Computed values

With r²SCAN energies of spin-polarised determinants, we obtain for NV (q = −1) in diamond an energy of the singlet state above the triplet of 0.29 eV.
Calculations on the neutral SV center in 3C-SiC under (−1.4, +0.4, +1)% strain with r²SCAN energies of spin-polarised determinants yield an energy of the singlet state above the triplet of 0.12 eV.
With r²SCAN with broken-symmetry determinants, we obtain for the neutral OV center in 3C-SiC under (+0.3, +0.3, 0)% strain an energy of the singlet state above the triplet of 0.19 eV.